Simulation summary

PBEsol on HSE06 geometries gives the Cu_Hf defect in hafnium(IV) silicate (space group I41/amd) (charge +1, spin 2, about C1 symmetry, nucleus: Si with 4 O at 1.60 to 1.71 Å, 4.11 Å from the atom with the most spin) (remark: a lower, rearranged state exists; the isotropic part lacks core polarization) a Fermi-contact hyperfine coupling a for silicon-29 of 5.28 MHz and a ²⁹Si dipolar hyperfine coupling T (A∥ = a_iso + 2T) of -0.34 MHz.
PBEsol on HSE06 geometries predicts that Mg_Si–Si_C in 4H-carborundum (4H polytype, charge +1, spin 1/2, on the hexagonal site of Si and the quasi-cubic site of C, about Cs symmetry, nucleus: Si with 4 C at 1.88 to 1.89 Å, 5.0 Å from the atom with the most spin, mean of 2 alike) (remark: this charge is never the stable one; the isotropic part lacks core polarization) has a Fermi-contact hyperfine coupling a for silicon-29 of -14.9 MHz and a ²⁹Si dipolar hyperfine coupling T (A∥ = a_iso + 2T) of -2.32 MHz.
r²SCAN on HSE06 geometries predicts that F_O–Si_Hf in monoclinic hafnium(IV) oxide (space group P21/c) (charge 0, spin 1/2, on the O site with 3 Hf at a mean 2.08 Å, about C1 symmetry, nucleus: Si with 3 O at 1.68 to 1.72 Å, part of the defect and with the most spin) (remark: the isotropic part lacks core polarization) has a Fermi-contact hyperfine coupling a for silicon-29 of -1879 MHz and a ²⁹Si dipolar hyperfine coupling T (A∥ = a_iso + 2T) of -56.5 MHz.
HSE06 predicts that Zn on Si's site next to interstitial Cr in diamond cubic Si (space group Fd-3m) (charge -1, spin 5/2, about C3v symmetry, nucleus: Si with 3 Si at 2.34 to 2.38 Å, 1 Zn at 2.45 Å and 1 Cr at 2.68 Å, 2.68 Å from the atom with the most spin, mean of 3 alike) (remark: rough, as it's sensitive to the k-mesh; the isotropic part lacks core polarization) has a Fermi-contact hyperfine coupling a for silicon-29 of 4.07 MHz and a ²⁹Si dipolar hyperfine coupling T (A∥ = a_iso + 2T) of -1.56 MHz.
r²SCAN on HSE06 geometries gives Ga_Si–Ga_Si in α-quartz silicon(IV) oxide (charge -1, spin 1/2, about C1 symmetry, nucleus: Si with 4 O at 1.59 to 1.62 Å, 3.4 Å from the atom with the most spin) (remark: the isotropic part lacks core polarization) a Fermi-contact hyperfine coupling a for silicon-29 of 0.98 MHz and a ²⁹Si dipolar hyperfine coupling T (A∥ = a_iso + 2T) of -0.34 MHz.
HSE06 predicts that Hf on Si's site next to a vacancy of N in beta-Si3N4 (space group P63/m) (charge -2, spin 1/2, on the N site with 3 Si at a mean 1.74 Å, about Cs symmetry, nucleus: Si with 4 N at 1.68 to 1.75 Å, 3.29 Å from the atom with the most spin) (remark: the isotropic part lacks core polarization) has a Fermi-contact hyperfine coupling a for silicon-29 of -39.8 MHz and a ²⁹Si dipolar hyperfine coupling T (A∥ = a_iso + 2T) of -1.78 MHz.
PBEsol on HSE06 geometries predicts that the Cr_Si defect in sinoite (disilicon dinitride oxide) (charge -1, spin 3/2, about C1 symmetry, nucleus: Si with 1 O at 1.63 Å and 3 N at 1.68 to 1.74 Å, 3.17 Å from the atom with the most spin) (remark: the isotropic part lacks core polarization) has a Fermi-contact hyperfine coupling a for silicon-29 of -13.3 MHz and a ²⁹Si dipolar hyperfine coupling T (A∥ = a_iso + 2T) of -0.80 MHz.
r²SCAN on HSE06 geometries gives Sn_Ge–H_i in zinc-blende Si0.5Ge0.5 (an ordered alloy, charge 0, spin 1/2, about C3v symmetry, nucleus: Si with 3 Ge at 2.39 to 2.40 Å and 1 Sn at 2.55 Å, 2.55 Å from the atom with the most spin, mean of 3 alike) (remark: this charge is never the stable one; sensitive to the k-mesh; rough, as it's sensitive to the k-mesh; the isotropic part lacks core polarization) a Fermi-contact hyperfine coupling a for silicon-29 of -6.22 MHz and a ²⁹Si dipolar hyperfine coupling T (A∥ = a_iso + 2T) of -3.11 MHz.
r²SCAN on HSE06 geometries predicts that Ga_Ge–Si_Ge in tetragonal germanium(IV) oxide (charge +1, spin 1, about Cs symmetry, nucleus: Si with 6 O at 1.73 to 1.85 Å, part of the defect, 4.62 Å from the atom with the most spin) (remark: the isotropic part lacks core polarization) has a Fermi-contact hyperfine coupling a for silicon-29 of 10.1 MHz and a ²⁹Si dipolar hyperfine coupling T (A∥ = a_iso + 2T) of -0.17 MHz.
DD-PBE0 on HSE06 geometries gives Si_In–V_P in indium monophosphide (charge +1, spin 1/2, about Cs symmetry, nucleus: Si with 3 P at 2.28 Å, part of the defect and with the most spin) (remark: the isotropic part lacks core polarization) a Fermi-contact hyperfine coupling a for silicon-29 of -463 MHz and a ²⁹Si dipolar hyperfine coupling T (A∥ = a_iso + 2T) of -49.2 MHz.